Computed values

With hybrid DFT (HSE06), we obtain for Zr6PtSb2 (space group P-62m) ((11-20)-plane biaxial strain: +3.6%) a calculated VBM–CBM gap of 0.00 eV.
With MACE-MPA-0 (machine-learned potential), we obtain for Hf2TiRh3Ni2B (space group Amm2) a bulk modulus of 183 GPa.
Calculations on Ga3AsS2 (space group Immm) with DFT (r2SCAN) yield a formation energy from the elements of -0.38 eV/atom.
With DFT (LDA), we obtain for AgGa3As2Se2 (space group P-4m2) a minimum optical phonon frequency ω_min at the Γ point (imaginary modes negative) of 33.95 cm^-1.
Calculations on MgSc2GeO6 (space group P-3m1) ((0001) biaxial strain, ε∥ = +1.6%, ε⊥ = 0) with DFT (r2SCAN) yield a half-trace of the in-plane stress tensor (compression negative) of 4.571 GPa.
With SevenNet-0+D3(BJ) (machine-learned potential), we obtain for Al2Se5 (space group C2/m) (uniaxial [010] strain of -1%) (remark: without LO-TO splitting) a top zone-centre optical mode of 402 cm^-1.
Calculations on AgCu2AuSn2 (space group I4mm) (+5.4% shear strain between [110] and [001]) with DFT (r2SCAN) yield a DOS within ~0.2 eV of EF of 0.300 states/eV per atom, an energy difference ΔE with respect to the unstrained lattice of 3.066 meV atom⁻¹ and a stress in shear of 0.898 GPa.
Calculations on ordered W0.75Mo0.25N (space group Pm) with DFT (r2SCAN) yield a formation energy from the elements of -0.15 eV/atom.